{"compound": "freestanding HfO₂ membrane with (100) faces and 7 cation layers, derived from the monoclinic P21/c polymorph", "system": "bare", "method": "r2SCAN+rVV10", "remark": "not checked against measurements; the k-mesh can miss a band edge", "EEA from the bulk CB edge on the high-vacuum-level side of the film [eV]": 3.37, "Eea relative to the bulk conduction-band edge (face with the lower vacuum energy) [eV]": 3.13}
{"compound": "free-standing (111) slab of polar orthorhombic (Pca21) ZrO₂ with 5 cation layers", "system": "polar axis c, at -3% biaxial strain, with 1 × (OH⁻ added on the positive face and H⁺ added on the negative face) per 43 Å² cell", "method": "one-shot HSE06 on r2SCAN+rVV10 orbitals and geometries", "remark": "not checked against measurements; sensitive to the arrangement of H; the k-mesh can miss a band edge", "bulk-referenced electron affinity (positive polarization face) [eV]": 1.71, "EA (bulk band edge, negative polar face) [eV]": 1.80}